GAM predicts that O substituting for S (site 1 of 2) in Sc6Ge2PS3 in P-1 (1 in 9) (remark: doubtful: it includes the strain energy of another functional's geometry) has an energy of substitution of -0.85 eV. SevenNet-l3i5+D3(BJ) (machine-learned potential) gives Ga$_3$In$_3$SSe$_5$ in Cm (remark: without LO-TO splitting) an ω$_{max}$(Γ) of 287 1/cm. SevenNet-0 (machine-learned potential) gives Sn$_{Pb}$ in strontium lead telluride SrPb$_2$Te$_3$ in C2/m (1/10 substitution) an energy of substitution of 0.32 eV. DFT (PBEsol) gives Ir$_{Co}$ (next to 7 Si) in ruthenium cobalt silicide Ru$_3$Co$_5$Si$_8$ in R3 (1/10 substitution) a spin polarization around the Fermi energy of -7.44 % and a max. atomic spin moment m$_s$ of 0.392 Bohr magnetons.